Simulation summary

[optPBE-vdW] (112̄0)-oriented B₄P₃As surface (space group P3m1), 4.8 Å thick layer (remark: doubtful: it includes the strain energy of another functional's geometry): surface energy = 1.7 J/m²
[r2SCAN] (112̄0)-oriented In₃GaAsSb₃ surface (space group R3m), 6.7 Å thick layer: surface energy = 0.5 J/m²
[r2SCAN] AgZnGaTe3 (space group Cm), (010) surface, 6.5 Å film: surface energy = 0.3 J/m²
[vdW-DF2] Ba-Sr-Cu compound BaSr₃Cu₂ (space group C2/m), (110) face, 8.3 Å thick layer (remark: doubtful: it includes the strain energy of another functional's geometry): surface energy = 0.4 J/m²
[PBEsol] Ti-Nb-W-Al compound TiNbWAl (space group F4̄3m), (110) face, 9.0 Å thick layer: surface energy = 2.3 J/m²
[PBEsol] Pd-Ga-Al compound PdGaAl (space group I4mm), (100) face, 10.0 Å thick layer: surface energy = 1.2 J/m²
[r2SCAN] Nb-Mo-Ru compound Nb₆MoRu (space group I4/mmm), (100) face, 4.5 Å thick layer: surface energy = 2.5 J/m²
[HSE03] Sc4RhAu2Ag (space group R-3m), (11-20) surface, 4.7 Å film (remark: doubtful: it includes the strain energy of another functional's geometry): surface energy = 1.1 J/m²
[HSE06] Ta-Sn compound Ta₈Sn (space group I4/mmm), (100) face, 19.6 Å thick layer (remark: doubtful: it includes the strain energy of another functional's geometry): surface energy = 3.2 J/m²
[PBEsol] BaYCo4P4 (space group P4/mmm), (101) surface, 3.5 Å film: surface energy = 1.5 J/m²
[PBEsol] LaNiGe2 (space group Pnma), (001) surface, 5.2 Å film: surface energy = 1.3 J/m²
[PBEsol] Ba2IrAuGe (space group P4/nmm), (110) surface, 8.7 Å film: surface energy = 0.6 J/m²
[r2SCAN] (101̄0)-oriented delafossite CuGaO₂ surface (space group R3̄m), 4.3 Å thick layer: surface energy = 2.0 J/m²
[PBEsol] MgZnTe₂ (magnesium zinc telluride) (space group Pna2₁), (010) face, 13.3 Å thick layer: surface energy = 0.3 J/m²
[HSE06] Ni3Cu (space group C2/m), (010) surface, 6.2 Å film (remark: doubtful: it includes the strain energy of another functional's geometry): surface energy = 1.4 J/m²
[r²SCAN+rVV10] FeSeS (space group P21/c), (010) surface, 13.8 Å film: surface energy = 1.5 J/m²